Computed values

Formula; Symmetry; Case; Theory; Remark; Result
Nb4Cu3; #191; -; r²SCAN+D3(BJ)-ATM; -; DOS near E_F (about ±0.2 eV) 0.844 states/eV per atom
NbTiPt6; P4/mmm; on the lattice of NbCrPt6; PBEsol+DMFT; -; "largest local d moment surviving at long times in the paramagnet 0.277 μ_B; max. instantaneous d moment 1.716 μ_B; quasiparticle mass renormalisation 1.156"
Ge2SeTe; #160; 55% unlike-species pairs, R3m ordering; vdW-DF2; doubtful: so small a gap may close between the k-points; calculated band gap 0.06 eV
WTiMo2S8; #44; uniaxial strain ∥ [001]: +1.6%; rev-vdW-DF2; -; "DOS near E_F (about ±0.4 eV) 0.301 states/eV per atom; ΔE vs. the undeformed cell 2.489 meV/atom; uniaxial normal stress (compression negative) 2.961 GPa"
CuSnO2; #12; -; HISS; -; total magnetic moment per atom 0.00 μB per atom
ZrNiSi; #186; -; PET-OMat-S (machine-learned potential); -; K_0 150 GPa
BiN2F5; #71; (100) plane strained biaxially by +1.5%; PBEsol0; -; calculated band gap 5.16 eV
C6H5FN2; #2; pressure: 3 GPa; r²SCAN+D3(BJ); doubtful; electron effective mass m* 4.55 m_e